First-principles data

Q: What does SOGGA give for intermetallic IrAu2Zn5(100) surface (I4/mmm, #139) (10.0 Å film) (remark: doubtful: the cells may differ in a second way, such as a distortion that only some of them made, so their differences needn't come from the stated change)?
A: The work function Φ is 4.60 eV.

Q: What does GW (G0W0 from r2SCAN) give for ordered Ge0.75Si0.25 (Pmm2, #25)?
A: The theoretical smallest valence-to-conduction band gap at the same k-point is 0.787 eV.